| crystal | case | theory | remark | ΔBE(Ru 3d5/2) vs. the substrate peak [eV] |
|---|---|---|---|---|
| bare RuAl (110) substrate | surface Ru atom (bonded to 6 Al and 4 Ru, and to Ta and Cl of the adsorbate; 0.1 Å above the adsorbate-free surface's top heavy atom; one of 2 alike) beside reacted TaCl5 (split into Cl4Ta (on Al and Ru) and Cl (on Al and Ru)), θ = 1.00 nm⁻² | RPBE ΔSCF on r2SCAN+rVV10 geometries | its lab check passed, but had no case like this; other products may be lower | 0.50 |